{"formula": "a free-standing (0001) film of 8 cation layers cut from α (corundum, R-3c) Al2O3", "case": "indexed on a 4.8 × 4.8 × 13.0 Å cell, with 1 NH3 taken up on each face per 20 Å² cell", "xc": "one-shot HSE06 on r2SCAN+rVV10 orbitals and geometries", "remark": "not checked against measurements; the lowest empty level may be a vacuum state; sensitive to the arrangement of H; the k-mesh can miss a band edge", "E_vac − E_CBM averaged over both faces [eV]": 0.66, "computed electronic band gap (counting any surface states) [eV]": 2.95}
{"formula": "free-standing (001) slab of monoclinic (P21/c) HfO₂ with 5 cation layers", "case": "bare surfaces", "xc": "one-shot HSE06 on r2SCAN+rVV10 orbitals and geometries", "remark": "not checked against measurements; the k-mesh can miss a band edge", "mean electron affinity χ of the two faces, referenced to the bulk conduction band minimum [eV]": 2.76}
{"formula": "free-standing (010) slab of monoclinic (P21/c) ZrO₂ with 6 cation layers", "case": "1 NH₃ adsorbed on each surface per 27 Å² cell", "xc": "one-shot HSE06 on r2SCAN+rVV10 orbitals and geometries", "remark": "not checked against measurements; sensitive to the arrangement of H; the k-mesh can miss a band edge", "mean electron affinity χ of the two faces, referenced to the bulk conduction band minimum [eV]": 2.08}
{"formula": "free-standing (100) slab of monoclinic (P21/c) Hf₀.₅Zr₀.₅O₂ with 6 cation layers", "case": "2 NH₃ adsorbed on each side of the slab per 27 Å² cell, alternating Hf and Zr cation planes", "xc": "r2SCAN+rVV10", "remark": "not checked against measurements; sensitive to the arrangement of H; the k-mesh can miss a band edge", "mean electron affinity χ of the two faces, referenced to the bulk conduction band minimum [eV]": 0.19}
{"formula": "a free-standing (010) film of 4 cation layers cut from brookite (Pbca) TiO2", "case": "indexed on a 9.2 × 5.4 × 5.1 Å cell, bare", "xc": "one-shot HSE06 on r2SCAN+rVV10 orbitals and geometries", "remark": "not checked against measurements; one-shot gaps come out too wide in this compound; the k-mesh can miss a band edge", "mean electron affinity χ of the two faces, referenced to the bulk conduction band minimum [eV]": 3.82}
{"formula": "a free-standing (110) film of 5 cation layers cut from zinc blende (F-43m) ZnO", "case": "indexed on a 4.5 × 4.5 × 4.5 Å cell, bare", "xc": "r2SCAN+rVV10", "remark": "not checked against measurements; the k-mesh can miss a band edge", "mean electron affinity χ of the two faces, referenced to the bulk conduction band minimum [eV]": 5.20}
{"formula": "freestanding (210)-oriented film of rocksalt MgO (Fm-3m, 9 cation layers thick)", "case": "bare surfaces", "xc": "HSE06 on r2SCAN+rVV10 geometries", "remark": "not checked against measurements; the k-mesh can miss a band edge", "mean electron affinity χ of the two faces, referenced to the bulk conduction band minimum [eV]": -0.41}